Computed values

crystal, symmetry, case, method, calculated smallest valence-to-conduction band gap at the same k-point [eV]
cesium hexachlorogermanate (Cs2GeCl6), "Fm-3m, no. 225", "(1 1 1)-oriented surface, 11.4-Å-thick slab", PBE, 2.333